Task: estimate the ωB97M-V//ωB97X-D3(BJ) result for the gas-phase ion-pair formation e⁻ + Ti(iPr)Cl3 → Ti(iPr)Cl2⁺ + Cl⁻ + e⁻ (remark: not checked against measurements).
Answer: thermochemical threshold E_th(0 K) 8.08 eV

Task: estimate the r2SCAN+rVV10//rev-vdW-DF2 result for the reaction Al(C2H5)Br2* → AlBr2* + C2H5* on Al/Sc-terminated Al3Sc(111) (remark: this method puts whole depositions too far uphill).
Answer: reaction energy E_rxn, non-interacting separate adsorbates 0.27 eV

Q: What does PBEsol ΔSCF on r2SCAN+rVV10 geometries give for an S atom (bonded to H and C, and to 2 Mo of the surface) of intact adsorbed EtSH on clean Mo(110) (θ = 0.89 nm⁻²) (remark: its lab check passed, but had no case like this; at best metastable, as a reacted form is lower)?
A: The E_B(S 2p3/2) (E_F = 0, calibrated to one experimental line) is 164.00 eV.

Task: estimate the r2SCAN result for dissolved W in HfN (Fm-3m) (Δμ_i ≤ 0 and vacancy E_f ≥ 0 as the only bounds on the rich limits, no limits from other compounds) (remark: not checked against measurements).
Answer: activation energy for interstitial diffusion at equilibrium under Hf-rich conditions, referenced to the most stable site 10.11 eV and activation energy for interstitial diffusion at equilibrium under N-rich conditions, referenced to the most stable site 10.99 eV